Relaxed structures from a DFT study of an adlayer of cod on Al/Cu-terminated θ-CuAl2(101)

They can include metastable forms and reference structures, such as a clean host or a free molecule. Learned potentials proposed many of the starting structures, and made any amorphous part.

A slab (Al48C56Cu24H84), relaxed in rev-vdW-DF2 with the first 30 atoms held:
212
Lattice="12.0884 0 0 -3.0221 11.6434 0 0 0 25" pbc="T T F"
Al 3.979 2.763 6
Al 10.023 2.763 6
Al 0.957 6.644 6
Al 7.001 6.644 6
Al -2.065 10.525 6
Al 3.979 10.525 6
Cu 0 1.254 6.348
Cu 6.044 1.254 6.348
Cu 3.022 5.135 6.348
Cu 9.066 5.135 6.348
Cu 0 9.016 6.348
Cu 6.044 9.016 6.348
Al 0.957 3.626 6.696
Al 7.001 3.626 6.696
Al 3.979 7.507 6.696
Al 10.023 7.507 6.696
Al 0.957 11.388 6.696
Al 7.001 11.388 6.696
Al 2.065 1.235 7.896
Al 8.11 1.235 7.896
Al -0.957 5.116 7.896
Al 5.088 5.116 7.896
Al 2.065 8.997 7.896
Al 8.11 8.997 7.896
Cu 3.022 3.607 8.244
Cu 9.066 3.607 8.244
Cu 0 7.488 8.244
Cu 6.044 7.488 8.244
Cu 3.022 11.369 8.244
Cu 9.066 11.369 8.244
Al 11.066 2.092 8.536
Al 8.089 5.989 8.533
Al 5.046 2.075 8.555
Al 2.072 5.962 8.559
Al -0.985 9.828 8.56
Al 5.077 9.867 8.559
Al 0.97 3.6 9.71
Al 6.976 3.611 9.667
Al 0.973 11.338 9.728
Al 10.075 7.393 9.804
Al 4.039 7.479 9.758
Al 6.999 11.344 9.788
Cu 2.963 2.071 10.145
Cu 5.999 5.927 10.146
Cu 8.864 2.063 10.187
Cu 3.014 9.819 10.15
Cu 9.001 9.774 10.212
Cu 0.089 5.937 10.281
Al 0.864 0.487 10.421
Al 10.002 4.416 10.419
Al 1.368 8.009 10.412
Al 6.864 0.502 10.518
Al 7.101 8.182 10.528
Al 4.008 4.315 10.57
Al 10.952 1.949 11.396
Al -0.968 9.708 11.401
Al 8.14 5.876 11.455
Al 5.139 9.788 11.455
Cu 2.896 0.34 11.828
Al 4.866 1.988 11.784
Cu -0.12 4.142 11.849
Cu 6.239 4.248 11.948
Cu 9.098 0.422 12.021
Cu 9.347 8.095 12.11
Cu 3.299 8.295 12.11
Al 2.032 5.427 12.187
Al 1.572 10.141 12.226
Al 4.688 6.357 12.259
Al 1.368 2.159 12.497
Al 7.392 2.155 12.549
Al -0.227 7.338 12.489
Al 7.636 10.08 12.501
H 8.446 5.763 13.64
C 4.222 1.347 13.729
H 11.527 1.618 13.74
H 9.7 3.481 13.677
C 2.785 0.967 13.766
C -0.335 3.705 13.79
H 4.931 0.541 13.858
C 6.444 4.976 13.853
C 8.519 0.631 14.004
H 0.409 4.45 14.017
C 5.599 6.188 14.05
H 6.237 7.091 13.997
H -0.684 10.52 14.015
H 3.14 10.971 13.969
H 4.996 11.308 13.988
C 0.165 2.354 14.142
H 10.184 5.109 14.133
C 8.867 8.277 14.099
C 3.232 8.881 14.098
C 2.431 10.133 14.089
H 2.323 1.888 14.162
H 4.07 3.418 14.208
H 8.287 4.135 14.227
C 1.826 5.833 14.209
H 2.679 6.514 14.196
H 8.104 7.502 14.155
H -2.009 11.607 14.162
C 10.412 4.051 14.31
C 7.847 5.116 14.32
C 0.544 6.661 14.272
H 5.994 4.138 14.38
H -0.29 5.952 14.377
H 2.603 8.06 14.427
C 8.191 9.577 14.441
C 7.508 1.647 14.487
C -0.964 11.474 14.483
H -1.225 8.617 14.614
H 8.951 10.347 14.645
H 7.445 11.602 14.582
H 10.164 1.644 14.673
C 4.46 2.493 14.681
H 5.222 8.351 14.651
H 4.865 10.031 14.738
H 5.531 2.653 14.78
C 9.716 0.689 14.893
H 8.063 2.519 14.862
H -1.733 6.969 14.948
H 2.721 4.147 15.038
C -2.049 8.013 15.019
C 4.454 9.05 14.967
H 0.602 9.803 15.01
H 4.368 5.065 15.29
C 4.794 6.067 15.335
H 3.944 6.75 15.343
C 1.515 10.315 15.297
H 5.713 0.782 15.431
C 2.01 4.872 15.424
H 1.247 11.366 15.365
H 6.825 8.391 15.518
H 6.389 10.058 15.468
H 1.477 1.575 15.612
C 0.437 1.878 15.609
H 1.082 4.309 15.551
C 0.638 7.404 15.593
H 0.196 8.39 15.598
C 7.226 9.4 15.64
H -0.107 0.93 15.655
C 6.742 1.037 15.67
C 8.078 5.68 15.731
H 10.465 2.579 15.813
C 10.125 3.599 15.755
H 7.667 6.691 15.76
H 1.703 7.556 15.757
H 7.192 0.068 15.89
H 2.759 2.787 15.912
H 9.043 3.52 15.87
H 9.156 5.797 15.86
C -0.99 11.25 16.026
C 3.789 2.467 16.078
H -0.727 10.204 16.174
C 9.547 0.5 16.434
H -2.042 11.283 16.355
H 0.171 5.566 16.545
C -2.161 8.459 16.502
C 4.356 8.921 16.529
H 9.547 9.473 16.463
H 4.266 3.301 16.608
H 5.875 11.28 16.575
H 10.54 0.176 16.749
H 6.308 2.847 16.749
C 5.483 6.244 16.716
H 6.169 7.095 16.654
C 0.145 6.616 16.8
H 3.65 8.106 16.751
H 2.012 8.778 16.752
C 1.758 9.834 16.754
C 7.519 4.912 16.871
H 3.609 5.02 16.933
C 2.527 5.105 16.922
H -1.144 8.566 16.895
H 5.325 8.557 16.852
C 6.686 1.839 16.961
C 10.665 4.186 17.002
H -0.893 6.81 17.037
C 2.801 0.325 17.088
C 3.619 1.382 17.097
C 0.366 2.432 17.09
C 7.535 9.537 17.181
C 6.273 5.131 17.294
H 0.784 9.882 17.254
H 1.406 2.591 17.411
H 2.213 4.17 17.415
H 8.137 4.167 17.367
H 4.716 6.542 17.439
H 8.282 10.324 17.38
C 9.135 1.478 17.503
H 10.169 5.031 17.478
C 9.12 7.738 17.528
C 4.033 10.047 17.466
H 5.924 1.381 17.605
C -0.412 3.584 17.625
C 2.779 10.469 17.614
H 0.086 1.541 17.693
H 6.623 9.907 17.661
C 7.923 1.962 17.774
C 2.189 6.16 17.942
C 7.963 8.29 17.886
C 1.035 6.826 17.973
H 9.496 6.843 18.028
H 4.036 1.629 18.079
H 5.859 4.564 18.136
H 4.822 10.449 18.108
H -0.351 11.472 18.059
H 9.921 1.714 18.224
H 2.5 11.208 18.366
H -0.07 3.959 18.596
H 7.811 2.543 18.699
H 2.929 6.283 18.742
H 7.334 7.867 18.674
H 0.797 7.543 18.764

A slab (Al48C56Cu24H84), relaxed in rev-vdW-DF2 with the first 30 atoms held:
212
Lattice="12.0884 0 0 -3.0221 11.6434 0 0 0 25" pbc="T T F"
Al 3.979 2.763 6
Al 10.023 2.763 6
Al 0.957 6.644 6
Al 7.001 6.644 6
Al -2.065 10.525 6
Al 3.979 10.525 6
Cu 0 1.254 6.348
Cu 6.044 1.254 6.348
Cu 3.022 5.135 6.348
Cu 9.066 5.135 6.348
Cu 0 9.016 6.348
Cu 6.044 9.016 6.348
Al 0.957 3.626 6.696
Al 7.001 3.626 6.696
Al 3.979 7.507 6.696
Al 10.023 7.507 6.696
Al 0.957 11.388 6.696
Al 7.001 11.388 6.696
Al 2.065 1.235 7.896
Al 8.11 1.235 7.896
Al -0.957 5.116 7.896
Al 5.088 5.116 7.896
Al 2.065 8.997 7.896
Al 8.11 8.997 7.896
Cu 3.022 3.607 8.244
Cu 9.066 3.607 8.244
Cu 0 7.488 8.244
Cu 6.044 7.488 8.244
Cu 3.022 11.369 8.244
Cu 9.066 11.369 8.244
Al 11.062 2.099 8.536
Al 8.114 5.992 8.547
Al 5.074 2.091 8.552
Al 2.071 5.944 8.564
Al -0.971 9.832 8.579
Al 5.057 9.847 8.551
Al 0.956 3.574 9.741
Al 6.995 3.61 9.709
Al 0.973 11.327 9.748
Al 10.088 7.406 9.816
Al 4.047 7.456 9.809
Al 6.979 11.339 9.752
Cu 2.979 2.082 10.111
Cu 8.893 2.057 10.174
Cu 6.042 5.941 10.154
Cu 3.002 9.808 10.175
Cu 9.004 9.817 10.202
Cu 0.053 5.896 10.261
Al 0.95 0.515 10.42
Al 10.002 4.4 10.429
Al 1.376 7.98 10.387
Al 6.947 0.459 10.479
Al 7.128 8.199 10.513
Al 4.094 4.34 10.554
Al 10.943 1.875 11.409
Al -1.004 9.82 11.438
Al 5.174 9.786 11.419
Al 8.186 5.913 11.487
Al 4.974 1.953 11.579
Cu 3 0.457 11.899
Cu -0.169 4.065 11.92
Al 2.02 5.379 11.855
Cu 9.096 0.396 12.011
Cu 6.299 4.305 12
Cu 9.303 8.151 12.081
Cu 3.386 8.342 12.17
Al -0.34 7.378 12.343
Al 1.499 10.016 12.255
Al 4.863 6.44 12.353
Al 7.431 2.167 12.5
Al 1.213 2.074 12.606
Al 7.632 10.079 12.552
C 4.119 1.177 13.641
H 2.57 6.723 13.683
H 4.825 0.384 13.823
C 2.7 0.943 13.842
H 4.027 3.315 13.755
H 8.523 5.68 13.759
C 1.831 5.922 13.799
H 9.649 3.423 13.861
C -0.381 3.565 13.884
C 6.471 5.038 13.928
H 4.837 11.29 13.882
C 8.415 0.58 13.96
H -0.302 5.841 14.043
C 0.491 6.601 14.004
H 2.981 10.899 14.03
H 0.376 4.309 14.113
H 6.351 7.172 14.107
H 8.114 7.468 14.142
C 8.858 8.261 14.083
C 2.327 10.015 14.141
H -0.846 10.529 14.115
H 11.529 1.429 14.212
H 2.328 1.895 14.239
C 5.689 6.291 14.192
C 3.252 8.851 14.191
H 0.887 0.029 14.258
C 0.155 2.242 14.341
C 4.477 2.471 14.315
H 5.554 2.61 14.26
H 10.212 5.017 14.336
C 7.461 1.641 14.448
H 8.243 4.079 14.374
H 5.959 4.214 14.427
C 7.871 5.09 14.437
C 10.403 3.948 14.475
H -1.211 8.566 14.519
C 8.182 9.539 14.488
C -1.089 11.507 14.548
H 3.401 4.839 14.574
H 2.728 7.98 14.572
H 7.314 11.494 14.578
H 1.911 4.02 14.739
H 8.937 10.311 14.693
H 10.028 1.538 14.752
H 8.064 2.468 14.847
H -1.745 6.923 14.835
H 5.251 8.449 14.765
H 4.82 10.119 14.849
C 9.577 0.568 14.897
C 2.374 4.995 14.906
C -2.03 7.972 14.949
H 0.428 9.732 15.027
C 4.451 9.118 15.064
C 1.368 10.194 15.325
H 5.598 0.897 15.377
C 0.587 7.196 15.39
H 1.157 11.258 15.403
H 4.663 5.133 15.54
C 4.95 6.179 15.525
H 4.019 6.75 15.502
H 0.186 8.191 15.495
C 6.646 1.071 15.618
H 1.648 7.306 15.611
H 6.927 8.279 15.633
H 6.401 9.91 15.582
H 3.035 3.151 15.69
C 7.28 9.308 15.724
H 7.014 0.066 15.831
H 1.707 1.991 15.828
C 0.7 2.389 15.784
C 3.98 2.634 15.778
C 8.112 5.657 15.848
H 10.398 2.428 15.935
H 0.815 3.464 15.889
C 10.124 3.473 15.927
H 7.736 6.682 15.869
H 9.037 3.455 16.031
H 9.196 5.737 15.977
C -1.047 11.429 16.092
H 4.661 3.369 16.223
H 0.164 5.25 16.166
H -0.839 10.392 16.35
C 9.364 0.306 16.416
C -2.04 8.405 16.446
H -2.386 9.437 16.432
C 2.48 5.074 16.549
C 0.033 6.291 16.481
H 5.654 11.109 16.515
H -2.071 11.581 16.471
H -1.035 6.418 16.623
C 4.304 8.975 16.617
H 6.373 2.902 16.724
H 7.312 11.556 16.705
H 3.517 4.834 16.774
H 3.636 8.122 16.808
H -0.992 8.456 16.77
H 1.887 8.646 16.771
C 1.6 9.7 16.776
C 3.695 1.63 16.863
C 6.649 1.859 16.92
H 1.933 4.178 16.883
C 5.578 6.376 16.936
C 2.868 0.582 16.991
C 7.543 4.923 17.01
H 6.251 7.238 16.967
H 5.282 8.674 16.982
H 11.475 1.177 17.12
C 0.095 2.013 17.177
C 10.674 3.963 17.228
C 7.657 9.494 17.245
H 0.618 9.724 17.272
H 8.392 10.307 17.382
C 9.017 1.25 17.53
H 5.843 1.453 17.544
H 8.128 4.135 17.481
C 6.34 5.229 17.497
C 9.3 7.725 17.544
C 3.867 10.089 17.519
C 2.084 6.063 17.625
H 4.753 6.617 17.617
C 2.58 10.416 17.628
H 10.24 4.832 17.724
C 0.836 6.526 17.711
H 0.927 1.653 17.799
C 7.856 1.851 17.777
H 4.107 1.96 17.821
H 6.752 9.844 17.76
C -0.518 3.203 17.865
H 2.798 0.198 18.018
C 8.165 8.282 17.962
H 9.72 6.856 18.055
H 4.609 10.58 18.155
H 9.79 1.356 18.295
H 2.242 11.173 18.339
H 5.929 4.683 18.354
H 2.818 6.24 18.418
H 0.481 7.143 18.541
H 7.759 2.404 18.72
H 7.604 7.882 18.811
H -0.175 3.462 18.872

A slab (Al48C56Cu24H84), relaxed in rev-vdW-DF2 with the first 30 atoms held:
212
Lattice="12.0884 0 0 -3.0221 11.6434 0 0 0 25" pbc="T T F"
Al 3.979 2.763 6
Al 10.023 2.763 6
Al 0.957 6.644 6
Al 7.001 6.644 6
Al -2.065 10.525 6
Al 3.979 10.525 6
Cu 0 1.254 6.348
Cu 6.044 1.254 6.348
Cu 3.022 5.135 6.348
Cu 9.066 5.135 6.348
Cu 0 9.016 6.348
Cu 6.044 9.016 6.348
Al 0.957 3.626 6.696
Al 7.001 3.626 6.696
Al 3.979 7.507 6.696
Al 10.023 7.507 6.696
Al 0.957 11.388 6.696
Al 7.001 11.388 6.696
Al 2.065 1.235 7.896
Al 8.11 1.235 7.896
Al -0.957 5.116 7.896
Al 5.088 5.116 7.896
Al 2.065 8.997 7.896
Al 8.11 8.997 7.896
Cu 3.022 3.607 8.244
Cu 9.066 3.607 8.244
Cu 0 7.488 8.244
Cu 6.044 7.488 8.244
Cu 3.022 11.369 8.244
Cu 9.066 11.369 8.244
Al 5.025 2.076 8.522
Al 8.122 5.981 8.54
Al 5.066 9.869 8.546
Al 11.137 2.125 8.588
Al 2.031 5.953 8.551
Al -1.027 9.825 8.601
Al 7.012 3.567 9.645
Al 3.994 7.526 9.688
Al 6.995 11.322 9.731
Al 10.068 7.423 9.824
Al 0.904 11.352 9.764
Al 0.916 3.606 9.991
Cu 9.083 1.998 10.137
Cu 6.054 5.919 10.116
Cu 2.892 2.061 10.161
Cu 2.941 9.838 10.167
Cu 0.026 5.95 10.276
Al 1.069 8.279 10.323
Cu 8.951 9.802 10.277
Al 7.074 0.392 10.442
Al 10.12 4.399 10.397
Al 4.08 4.301 10.485
Al 7.117 8.151 10.509
Al 0.689 0.569 10.565
Al 2.311 6.092 11.348
Al 5.045 1.912 11.396
Al 8.194 5.812 11.438
Al 5.065 9.675 11.436
Al -1.062 9.799 11.497
Cu 6.183 4.245 11.931
Cu 2.937 0.442 11.97
Al 10.728 2.213 11.95
Cu 9.153 0.274 12.074
Al 7.675 2.405 12.092
Cu 9.293 8.037 12.146
Cu 3.182 8.274 12.098
Al 4.838 6.495 12.212
Al 1.458 10.107 12.307
Cu 0.919 4.563 12.35
Al 1.243 2.171 12.536
Al -0.262 7.348 12.456
Al 7.503 9.941 12.588
H -0.637 4.099 13.168
C 3.769 0.971 13.807
H 6.114 1.056 13.764
H 4.881 2.811 13.759
H 3.18 3.002 13.827
C 10.992 3.236 13.751
H 8.278 5.51 13.796
C 8.179 1.505 13.908
C 6.255 4.826 13.878
H 2.447 6.092 13.855
H 4.55 0.267 14.024
C 2.402 0.65 13.974
H 11.667 1.224 13.961
C 8.945 0.254 14.107
C 1.515 5.548 14.058
C 5.464 6.084 14.069
H 7.998 7.182 14.143
C 8.719 7.996 14.126
C 2.955 8.687 14.119
H 5.263 11.028 14.141
C -0.078 2.243 14.234
C 4 2.372 14.227
H -0.576 5.893 14.182
C 0.343 6.499 14.204
H 6.158 6.928 14.211
C 2.138 9.935 14.208
H 2.874 10.758 14.168
H 1.918 1.559 14.329
H 8.803 2.321 14.278
H 8.078 3.877 14.345
H -1.044 10.194 14.268
H 5.707 4.034 14.387
C 7.641 4.871 14.436
H 2.357 7.813 14.364
H -2.379 11.297 14.387
C 6.789 1.49 14.515
H 9.773 4.845 14.465
C 7.979 9.259 14.46
H 4.962 8.198 14.649
H -1.35 8.272 14.639
H 6.494 2.532 14.658
H 8.734 10.004 14.731
C -1.323 11.179 14.661
H 4.534 9.86 14.799
C 10.385 4.049 14.885
H 2.31 3.817 14.954
H 4.015 4.939 15.039
C 4.17 8.852 14.996
H 10.127 6.691 15.081
C 9.876 7.753 15.075
H 10.43 1.249 15.192
C 4.492 5.904 15.224
H 3.676 6.625 15.2
H 0.306 9.574 15.153
C 9.877 0.329 15.292
H -0.849 4.58 15.301
C 1.671 4.627 15.291
H 7.62 11.202 15.265
H 0.703 4.157 15.392
C 1.227 10.082 15.429
H 6.586 8.051 15.515
H 6.147 9.718 15.463
H 0.959 11.131 15.509
C 0.474 7.104 15.601
C 6.986 9.059 15.633
H 0.586 1.003 15.701
C 0.45 2.067 15.704
H 0.101 8.115 15.658
H 4.037 11.386 15.73
C 6.58 0.719 15.823
H 1.459 2.465 15.789
C 4.12 2.478 15.757
H 1.549 7.181 15.787
H 5.516 0.502 15.945
C 7.767 5.4 15.879
H 7.359 6.413 15.89
H 5.183 2.543 16.009
H 8.663 3.321 16.021
H 3.788 3.474 16.038
H 10.047 2.334 16.089
C 9.742 3.365 16.09
H 8.826 5.527 16.119
C -1.188 11.219 16.219
C 9.807 8.299 16.528
H 9.408 9.31 16.456
H -0.849 10.236 16.54
H -0.121 5.265 16.578
C 4.068 8.665 16.556
C 9.241 0.215 16.709
C 5.081 5.952 16.663
H 5.798 6.778 16.691
H 3.325 7.876 16.748
H 5.621 10.943 16.687
H -2.191 11.268 16.681
C 3.527 1.581 16.819
H 3.281 4.733 16.799
C 2.198 4.785 16.807
C -0.103 6.325 16.788
C 7.095 4.596 16.942
H 5.022 8.251 16.864
H -1.249 8.423 16.878
H 1.658 8.556 16.93
C 1.485 9.633 16.896
C 2.69 0.543 17.003
C 7.097 1.387 17.044
H -1.133 6.569 16.997
C -0.098 2.167 17.193
H 1.907 3.8 17.225
C 5.81 4.794 17.242
C 7.303 9.215 17.16
H 11.299 1.324 17.334
H 7.999 10.056 17.32
H 10.069 0.008 17.393
C 8.372 1.224 17.394
C 10.227 3.881 17.405
H 4.286 6.245 17.355
H 0.536 9.78 17.433
H 7.657 3.84 17.483
C 3.798 9.782 17.516
H 6.429 2.02 17.633
C 9.043 7.583 17.589
H 6.376 9.519 17.651
C 2.567 10.255 17.692
H 0.796 1.884 17.771
H 3.931 1.938 17.779
C -0.733 3.345 17.876
H 9.723 4.697 17.927
C 1.897 5.765 17.913
C 7.826 8.027 17.893
H 5.32 4.188 18.014
C 0.775 6.479 17.979
H 2.602 0.272 18.064
H 9.486 6.748 18.136
H 4.614 10.165 18.133
H 8.783 1.736 18.269
H 2.349 11.047 18.413
H 2.646 5.803 18.714
H 7.216 7.561 18.672
H -0.271 3.714 18.796
H 0.548 7.159 18.805

A slab (Al48C56Cu24H84), relaxed in rev-vdW-DF2 with the first 30 atoms held:
212
Lattice="12.0884 0 0 -3.0221 11.6434 0 0 0 25" pbc="T T F"
Al 3.979 2.763 6
Al 10.023 2.763 6
Al 0.957 6.644 6
Al 7.001 6.644 6
Al -2.065 10.525 6
Al 3.979 10.525 6
Cu 0 1.254 6.348
Cu 6.044 1.254 6.348
Cu 3.022 5.135 6.348
Cu 9.066 5.135 6.348
Cu 0 9.016 6.348
Cu 6.044 9.016 6.348
Al 0.957 3.626 6.696
Al 7.001 3.626 6.696
Al 3.979 7.507 6.696
Al 10.023 7.507 6.696
Al 0.957 11.388 6.696
Al 7.001 11.388 6.696
Al 2.065 1.235 7.896
Al 8.11 1.235 7.896
Al -0.957 5.116 7.896
Al 5.088 5.116 7.896
Al 2.065 8.997 7.896
Al 8.11 8.997 7.896
Cu 3.022 3.607 8.244
Cu 9.066 3.607 8.244
Cu 0 7.488 8.244
Cu 6.044 7.488 8.244
Cu 3.022 11.369 8.244
Cu 9.066 11.369 8.244
Al 5.026 2.058 8.524
Al 11.057 2.095 8.536
Al 8.104 5.992 8.53
Al 2.046 5.944 8.552
Al -0.974 9.836 8.592
Al 5.075 9.858 8.557
Al 6.972 3.591 9.621
Al 0.928 3.608 9.73
Al 4.042 7.465 9.749
Al 10.088 7.404 9.815
Al 0.972 11.324 9.785
Al 6.991 11.346 9.787
Cu 6.012 5.92 10.135
Cu 2.908 2.071 10.151
Cu 8.888 2.072 10.185
Cu 3.009 9.801 10.164
Cu 9.004 9.796 10.212
Cu 0.063 5.923 10.309
Al 9.987 4.407 10.413
Al 1.385 7.977 10.377
Al 6.995 0.432 10.459
Al 0.933 0.49 10.491
Al 4.001 4.345 10.518
Al 7.109 8.185 10.51
Al 10.959 1.9 11.403
Al 4.993 1.971 11.413
Al 8.14 5.878 11.447
Al 5.149 9.762 11.446
Al -1.009 9.825 11.473
Cu -0.219 4.114 11.919
Cu 6.258 4.186 11.896
Cu 9.081 0.415 12.026
Cu 3.04 0.471 11.989
Al 1.989 5.347 12.06
Cu 9.312 8.115 12.085
Cu 3.315 8.266 12.113
Al 4.695 6.325 12.238
Al 1.522 10.02 12.258
Al -0.241 7.435 12.415
Al 1.348 2.296 12.495
Al 7.612 10.059 12.526
Al 7.325 2.064 12.585
H 8.483 5.628 13.637
H 4.869 0.326 13.841
H -0.339 1.492 13.849
H 9.716 3.304 13.791
C 6.47 4.858 13.798
C 4.047 1.021 13.867
H 3.879 3.173 13.899
C -0.337 3.612 13.892
H 6.311 6.988 13.917
C 8.441 0.597 14.003
C 2.7 0.661 14.007
C 1.771 5.801 14.042
H -0.363 5.929 14.045
C 5.663 6.094 13.992
H 2.621 6.488 14.001
H 4.925 11.27 13.95
H 0.348 4.417 14.095
C 0.488 6.63 14.121
H 7.986 7.418 14.08
C 8.767 8.179 14.06
C 3.221 8.745 14.123
C 2.354 9.952 14.144
H 3.035 10.818 14.073
H 8.305 3.987 14.166
H -0.881 10.215 14.158
H 2.176 1.574 14.282
C 0.274 2.317 14.273
H 5.986 4.039 14.335
H 10.155 4.938 14.283
C 7.868 4.966 14.288
H -2.137 11.414 14.308
C 10.404 3.884 14.437
C 7.4 1.574 14.525
C 4.323 2.348 14.496
H 5.398 2.522 14.501
H 2.642 7.911 14.517
C 8.128 9.477 14.462
H 5.252 8.304 14.624
H -1.317 8.402 14.594
C -1.104 11.191 14.607
H 7.321 11.454 14.553
H 10.181 1.512 14.654
H 4.832 9.973 14.698
H 8.901 10.217 14.69
H 10.18 6.772 14.818
C 9.654 0.595 14.876
H 7.917 2.458 14.919
H 2.953 4.346 14.903
C 4.462 8.979 14.946
C 9.918 7.822 14.965
H 0.519 9.536 15.056
H 4.045 6.723 15.213
C 2.087 4.891 15.266
H 4.427 5.024 15.263
C 4.869 6.019 15.279
H 1.328 4.129 15.42
C 1.426 10.052 15.358
H 5.586 0.714 15.45
C 0.454 7.146 15.547
H 6.34 9.904 15.519
H 1.157 11.098 15.471
H 6.832 8.253 15.575
C 6.63 0.923 15.684
C 8.065 5.475 15.72
H 0.014 8.122 15.687
C 7.199 9.276 15.68
H 1.457 1.412 15.785
C 0.478 1.877 15.767
H 2.718 2.839 15.803
H 7.699 6.504 15.761
H 1.491 7.274 15.844
H 4.028 11.571 15.847
H -0.201 1.025 15.912
H 10.491 2.382 15.891
C 3.733 2.462 15.932
H 9.015 3.231 15.906
C 10.095 3.38 15.866
H 9.139 5.531 15.906
H -0.059 5.154 16.044
C -1.051 11.084 16.163
C 9.472 0.364 16.409
H 4.293 3.277 16.41
H -0.781 10.056 16.402
C -0.188 6.139 16.486
H 3.052 6.379 16.519
C 9.845 8.209 16.473
C 4.366 8.85 16.506
H 9.549 9.252 16.465
H 5.791 11.144 16.5
H -1.264 6.261 16.551
H -2.08 11.175 16.556
H 10.458 0.012 16.718
C 2.537 5.429 16.679
C 5.508 6.178 16.684
H 6.232 6.997 16.682
H 3.678 8.018 16.707
C 7.427 4.691 16.807
H 1.976 8.493 16.801
H 5.337 8.508 16.848
C 1.69 9.547 16.808
H 6.165 2.64 16.893
H -1.22 8.213 16.867
C 3.58 1.387 16.976
C 6.594 1.639 17.026
H 3.329 4.748 17.017
C 2.825 0.281 17.072
C 0.553 2.586 17.161
H 1.478 3.184 17.235
C 10.504 3.901 17.201
C 6.207 4.998 17.244
C 7.535 9.44 17.215
H 7.971 3.867 17.26
H 0.716 9.558 17.319
H 4.725 6.477 17.389
C 3.975 9.946 17.449
H 8.319 10.197 17.387
C 9.058 1.286 17.521
C 9.014 7.539 17.515
C 2.691 10.243 17.645
H 5.873 1.1 17.653
H 6.647 9.855 17.705
H 0.769 1.739 17.841
C 7.845 1.752 17.821
C -0.509 3.408 17.808
H 9.834 4.563 17.758
C 0.435 6.12 17.838
H 4.023 1.683 17.931
C 1.698 5.711 17.895
C 7.917 8.177 17.922
H 9.351 6.62 17.998
H 5.739 4.434 18.06
H 4.744 10.42 18.066
H -0.216 11.493 18.083
H 9.85 1.499 18.243
H 2.373 10.946 18.417
H -0.127 6.407 18.732
H 7.295 7.804 18.741
H 7.738 2.298 18.768
H -0.295 3.677 18.846
H 2.24 5.665 18.847
